compound & case & theory & remark & result \\
\hline
reaction NH$_3$* + Cl* → NH$_2$* + HCl* on Ru(0001) precovered with 5.9 Cl per nm² & supercell area of 1.02 nm² & rev-vdW-DF2 & this method missed its lab check on clean surfaces' barriers & activation barrier from the separately adsorbed reactants 1.99 eV; reverse activation barrier from the separately adsorbed products 0.52 eV \\
PtF* + H* → Pt* + HF* on Pt(111) & - & RPBE//rev-vdW-DF2 & the saddle is only one stage's, and another may be higher; DFT didn't follow the whole path & activation barrier from the separately adsorbed reactants 0.60 eV \\
the reaction CHCHCHCHCHCH* + O* → CHCHCHCHCCH* + OH* on W(110) & - & optB88-vdW//rev-vdW-DF2 & the same calculation in rev-vdW-DF2 missed its lab check & activation barrier from the separately adsorbed reactants 1.71 eV \\
the reaction CH2CH* + O* → C2H2* + OH* on Ir(100) & - & RPBE//rev-vdW-DF2 & - & activation barrier from the separately adsorbed reactants 0.93 eV \\
reaction Rh(CH$_2$CHCH$_2$)$_3$* + O* → Rh(CH$_2$CHCH$_2$)$_2$* + CH$_2$CH(CH$_2$)O* on Rh(211) precovered with 7.9 O per nm² & supercell area of 1.78 nm² & r2SCAN+rVV10//rev-vdW-DF2 & the same calculation in rev-vdW-DF2 missed its lab check on clean surfaces' barriers; the layer rearranges into a higher form than its reference, and a lower one may exist; the barrier may be far too high, as the path may not begin at the reactant's lowest pose; the surface itself rearranges; only an estimate, as no saddle converged; the slab's lower magnetic state isn't used & activation barrier from the separately adsorbed reactants 2.44 eV \\
reaction WOCl4* + Si* → WOCl3* + SiCl* on Si-terminated tetragonal WSi2(112) precovered with 12.1 O per nm² & supercell area of 1.24 nm² & r2SCAN+rVV10//rev-vdW-DF2 & the same calculation in rev-vdW-DF2 missed its lab check on clean surfaces' barriers; the surface itself rearranges; it may split as it lands; the layer rearranges into a higher form than its reference, and a lower one may exist; the barrier may be far too high, as the path may not begin at the reactant's lowest pose; may include a further rebuilding of the surface; a lower path may have been missed & activation barrier from the separately adsorbed reactants 5.37 eV \\
*Co(CH$_2$CHCH$_2$)(CO)$_3$ + *H → *Co(CO)$_3$ + *CH$_3$CHCH$_2$ on the mixed Co/Si-terminated CoSi$_2$(110) surface & - & RPBE//rev-vdW-DF2 & an adsorbed state has a lower form, perhaps behind a barrier; the path may rise further; only an estimate, as no saddle converged & activation barrier from the separately adsorbed reactants 0.40 eV \\
reaction MoH2(EtCp)2* + O* → MoH2(cyclo[C(CHCH3)CHCHCHCH])(EtCp)* + OH* on Mo(110) precovered with 9.1 O per nm² & supercell area of 1.75 nm² & RPBE//rev-vdW-DF2 & an adsorbate's ring lies on the surface, and has nearly left its metal; a lower minimum lies just before the saddle & activation barrier from the separately adsorbed reactants 1.66 eV \\
the reaction Al(C2H5)* + H* → Al* + C2H6* on Al-terminated NiAl(100) & - & r2SCAN+rVV10//rev-vdW-DF2 & the same calculation in rev-vdW-DF2 missed its lab check & activation barrier from the separately adsorbed reactants 1.78 eV \\
H$_2$* + Cl* → HCl* + H* on an Si/Ti-terminated Ti$_5$Si$_3$(0001) slab & - & optB88-vdW//rev-vdW-DF2 & the same calculation in rev-vdW-DF2 missed its lab check; the program warned about an electronic state; only an estimate, as no saddle converged & activation barrier from the separately adsorbed reactants 1.60 eV \\
elementary step MoF6(ads) + SiI3(ads) → MoF5(ads) + SiFI3(ads) on Si-terminated hexagonal MoSi2(10-11) & - & rev-vdW-DF2 & this method missed its lab check; the surface itself rearranges; an adsorbate has partly split; a much lower path may exist; only an estimate, as no saddle converged; further bonds break past the saddle & activation barrier from the separately adsorbed reactants 1.84 eV \\
reaction RhCl(CO)2* + Si* → Rh(CO)2* + SiCl* on Si-terminated MnP-type RhSi(011) (axes b < a < c) precovered with 12.6 Si per nm² & supercell area of 1.58 nm² & rev-vdW-DF2 & this method missed its lab check on clean surfaces' barriers; the surface itself rearranges; an adsorbed state may be short-lived; it may split as it lands; the search may have missed a lower arrangement of the layer & activation barrier from the separately adsorbed reactants 0.52 eV \\
the reaction Hf(CH3)2Cp2* + H* → Hf(CH3)Cp2* + CH4* on Hf/N-terminated HfN(100) & - & RPBE//rev-vdW-DF2 & an adsorbed state has a lower form, perhaps behind a barrier; further bonds break past the saddle & activation barrier from the separately adsorbed reactants 2.12 eV \\